Simulation summary

crystal & case & method & remark & average distance from Mg to its nearest neighbors [angstrom] & distance of Mg from the ideal lattice position [angstrom] & mean undoped-host bond length at the substitution site [angstrom] \\
\hline
AlP (F-43m) with Mg on 3.12% of the Al sites (7.6×10²⁰ cm⁻³) & periodic array of neutral dopants, at the undoped r2SCAN lattice, site symmetry -43m & r²SCAN & not checked against measurements & 2.486 & 0.00 & 2.372 \\